compound  symmetry  system  functional  remark  ΔE_sub [eV]
tetragonal Ni8P  No. 139  substitutional Pt impurity at the Ni site (next to 11 Ni and 1 P), 1 out of 24  PBEsol  -  -0.05
cubic perovskite potassium iron(II) fluoride  -  substitutional Sr impurity at the K site, 1 out of 8  WC  doubtful: it includes the strain energy of another functional's geometry  -0.75
orthorhombic ScZr2PdCu2Al3  No. 38  substitutional Au impurity at the Pd site, 1 out of 4  SevenNet-l3i5 (machine-learned potential)  -  0.66
ScHf2Pt9  P4/mmm  W substituting for Hf, 1 in 8  PBEsol  doubtful  3.64
triclinic Zr7P4  No. 2  substitutional Se impurity at the P site (site 4 of 4), 1 out of 16  r²SCAN+D3(BJ)  -  0.48
YZr2Zn9  C2/m  Nb substituting for Zr, 1 in 6  HSE06  -  0.54
tetragonal dimanganese boride  No. 140  substitutional Mo impurity at the Mn site, 1 out of 16  PBEsol  -  0.80
monoclinic Cd6S5Se  No. 10  substitutional P impurity at the Se site, 1 out of 4  PET-OMat-S+D3(BJ) (machine-learned potential)  -  1.83
roquesite (copper indium sulfide)  -  substitutional Be impurity at the Cu site, 1 out of 8  PBEsol  -  -0.15
Hf4GaGeC2  P-6m2  Zr substituting for Hf (site 2 of 2), 1 in 16  r²SCAN+SOC  doubtful: it includes the strain energy of another functional's geometry  0.00
Sc2VNi9  P4/mmm  W substituting for V, 1 in 4  r²SCAN+rVV10  -  0.50
tetragonal Mg3SnSe4  No. 121  substitutional Pb impurity at the Sn site, 1 out of 5  r2SCAN  -  -0.68
NaBiZr2O6  R3  S substituting for O (4-fold site), 1 in 18  r²SCAN+D3(BJ)  -  2.79
Mg2GaPN4  Pmn21  S substituting for N (site 3 of 3), 1 in 16  PBEsol  -  2.35
trigonal HfZrCTe  No. 164  substitutional Ta impurity at the Hf site, 1 out of 8  HSE06  -  1.26
tetragonal BaPt2As2  No. 139  substitutional Ge impurity at the As site, 1 out of 10  HSE06  doubtful: it includes the strain energy of another functional's geometry  0.15
tetragonal MnFe2Co2Ni7  No. 123  substitutional Pt impurity at the Co site, 1 out of 8  PET-OMat-S (machine-learned potential)  -  -0.39
Sr2Au5Al5  Pmmm  Hg substituting for Al (next to 3 Al and 5 Au), 1 in 10  PET-OMat-S (machine-learned potential)  -  0.57
tetragonal Y2HfIr3  No. 123  substitutional Pt impurity at the Ir site (12-fold site), 1 out of 27  HSE06  -  -0.69
orthorhombic ScTeS  No. 63  substitutional Br impurity at the Te site, 1 out of 12  r2SCAN  -  -1.09
orthorhombic In5AlP6  No. 25  substitutional Ge impurity at the In site (site 2 of 3), 1 out of 10  SevenNet-0 (machine-learned potential)  -  0.40
trigonal Zr2Sn3S5Se5  No. 156  substitutional Br impurity at the S site (site 3 of 5), 1 out of 15  LDA  doubtful: it includes the strain energy of another functional's geometry  -0.24
trigonal ScNi2B  No. 153  substitutional Cu impurity at the Ni site, 1 out of 18  HSE06  doubtful: it includes the strain energy of another functional's geometry  0.89
tetragonal YMnPt6  No. 123  substitutional Ag impurity at the Pt site (next to 4 Mn and 8 Pt), 1 out of 24  PET-OMat-S (machine-learned potential)  -  0.63
Ag2TeI6  -  substitutional Sb impurity at the Te site in a sheet, 1 out of 4  r2SCAN  -  -0.44
B3 magnesium selenide  -  substitutional Ti impurity at the Mg site, 1 out of 27  PET-OMat-S (machine-learned potential)  -  1.55
hexagonal MoCo6Al  No. 187  substitutional Ni impurity at the Co site (site 2 of 2), 1 out of 18  PBEsol  -  -0.19
delafossite copper aluminum oxide  No. 166  substitutional H impurity at the O site, 1 out of 14  r2SCAN  -  6.31
tetragonal Li2HgBr4  No. 111  substitutional Ga impurity at the Hg site, 1 out of 4  HSE06  doubtful: it includes the strain energy of another functional's geometry  0.33
tetragonal Li2MgGeTe4  No. 82  substitutional Br impurity at the Te site, 1 out of 16  r2SCAN  -  -0.75
B2 VRu  -  substitutional Ge impurity at the vanadium site, 1 out of 16  r2SCAN  doubtful  -1.54
tetragonal BaMg2Si2  No. 139  substitutional Y impurity at the Ba site, 1 out of 5  r2SCAN  -  0.65